Computed values

compound; space group; case; theory; remark; result
rhombohedral thorium nitride fluoride; R-3m, #166; -; r²SCAN+D3(BJ); -; directionally averaged hole effective mass (harmonic mean) 1.088 m₀
BaZnO2; P3121; -2.4% biaxial strain in the (10-10) plane; mBJ; -; directionally averaged hole effective mass (harmonic mean) 2.788 m₀
BSb; P42/mnm; +3.6% shear strain between [110] and [001]; TASK; -; directionally averaged hole effective mass (harmonic mean) 0.242 m₀
monoclinic Sc5GaN6; C2/m, #12; ε_biax = +3% in the (001) plane; MS1; -; directionally averaged hole effective mass (harmonic mean) 0.426 m₀
orthorhombic CaN6; Fddd, #70; biaxially strained by -3.6% in the (100) plane, cell otherwise fixed; r2SCAN; doubtful; directionally averaged hole effective mass (harmonic mean) 2.764 m₀
trigonal InScN2; P-3m1, #164; -; HLE16; -; directionally averaged hole effective mass (harmonic mean) 0.339 m₀
hexagonal YLiO2; P6_3/mmc, #194; -; TASK; -; "directionally averaged hole effective mass (harmonic mean) 1.508 m₀; 50th-percentile optical transition energy 11.21 eV"
CH7Ga3O; P-1; -; TASK; doubtful; directionally averaged hole effective mass (harmonic mean) 1.188 m₀
hexagonal Al2CuAgO4; P-6m2, #187; -; PBEsol; doubtful; directionally averaged hole effective mass (harmonic mean) 6.615 m₀
triclinic BaAu2SnSeS3; P1, #1; -; r2SCAN; -; directionally averaged hole effective mass (harmonic mean) 0.508 m₀
orthorhombic cadmium hexafluorozirconate; Cmme, #67; -; mBJ; -; "directionally averaged hole effective mass (harmonic mean) 3.106 m₀; 50th-percentile optical transition energy 11.69 eV"
MgB4; Pnma; +1.2% biaxial strain in the (001) plane; r2SCAN; -; "directionally averaged hole effective mass (harmonic mean) 0.196 m₀; ΔE vs. the undeformed cell 2.370 meV per atom; average of the two in-plane principal stresses (tension taken as positive) 3.674 GPa"
rhombohedral Pb2CaB6O12; R-3, #148; ε_biax = -1.5% in the (0001) plane; r²SCAN+rVV10; -; "directionally averaged hole effective mass (harmonic mean) 1.514 m₀; ΔE vs. the undeformed cell 3.784 meV per atom; average of the two in-plane principal stresses (tension taken as positive) -3.187 GPa"
O3-NaCoO2; R-3m; -1% uniaxial strain along [1-100]; GLLB-SC; doubtful; directionally averaged hole effective mass (harmonic mean) 3.681 m₀
monoclinic Zn3Pb5Se4Te4; Cm, #8; -; AM05; -; directionally averaged hole effective mass (harmonic mean) 0.495 m₀
hexagonal barium nickelate; P6_3mc, #186; ε_biax = +1% in the (10-10) plane; PBEsol; -; "directionally averaged hole effective mass (harmonic mean) 2.076 m₀; ΔE vs. the undeformed cell 1.057 meV per atom; average of the two in-plane principal stresses (tension taken as positive) 1.631 GPa"